Calculated properties

transition-state theory on rev-vdW-DF2//r2SCAN+rVV10 gives the reaction O-H* + HfCl4 → O-HfCl3* + HCl at a full inhibitor layer of butylphosphonic acid (bound by BuPO3H2 + OH* → PC4H10O3* + H2O; 0.7 per nm²) on methylated a-SiO$_{2}$ (SiOCH model) with 2.8 Si-CH$_{3}$ and 1.4 OH per nm² (at a gas pressure of 10 Pa, in a 1.45 nm² simulation cell) (remark: not checked against measurements; one patch of a glass that a learned potential made; the slab may have a lower form; with estimated vibrations) a log10 of the site-normalized net reaction rate in s⁻¹ at 150 °C, with competing channels neglected of -7.1, a log10 of the site-normalized net reaction rate in s⁻¹ at 250 °C, with competing channels neglected of -3.4 and a log10 of the site-normalized net reaction rate in s⁻¹ at 350 °C, with competing channels neglected of -2.3.
transition-state theory on rev-vdW-DF2//r2SCAN+rVV10 predicts that the reaction HfCp(OMe)3 → C8H13HfO3* + H* (by C-H scission; HfCp(OMe)3 = (cyclopentadienyl)trimethoxohafnium) at a full inhibitor layer of aniline (bound by aniline → C6H6N* + ½ H2; 1.9 per nm²), less one molecule per cell, on clean Ru(0001) (at a gas pressure of 10 Pa, in a 1.57 nm² simulation cell) (remark: not checked against measurements; assumes that the H is carried off; with estimated vibrations) has a log10 of the site-normalized net reaction rate in s⁻¹ at 150 °C, with competing channels neglected of 4.1, a log10 of the site-normalized net reaction rate in s⁻¹ at 250 °C, with competing channels neglected of 4.0 and a log10 of the site-normalized net reaction rate in s⁻¹ at 350 °C, with competing channels neglected of 3.2.